Simulation summary

| compound | system | functional | remark | change in the vacuum level from the unmodified surface, with potentials aligned deep in the slab [eV] |
|---|---|---|---|---|
| Ge(100)-(2×1) passivated with one H per dimer atom, in which 1.6 H/nm² have been swapped for Cl | 1.28 nm² slab cell | HSE06//r2SCAN+rVV10 | r2SCAN+rVV10 missed its lab check on level shifts | 0.62 |